Calculated properties

HfSnSe3S [Cm] / rVV10 / bulk modulus 34 GPa
Ni2ZrTiO6 [R3] / PBEsol / bulk modulus 184 GPa
W₃Nb [P4/mmm] / PET-OMAD-S (machine-learned potential) / bulk modulus 258 GPa
HfZr4Zn3 [P4/mmm] / PBEsol / bulk modulus 111 GPa
W6PtAl [Pm-3] / PET-MAD-S 1.6 (machine-learned potential) / bulk modulus 240 GPa
PbGe₃Si₂N₈ [R3m] / PET-OMat-S (machine-learned potential) / bulk modulus 214 GPa
Ga₂Ba [Fd3̄m] / SevenNet-0 (machine-learned potential) / bulk modulus 34 GPa
BeAg2PbO4 [I-4] / MACE-MPA-0 (machine-learned potential) / bulk modulus 84 GPa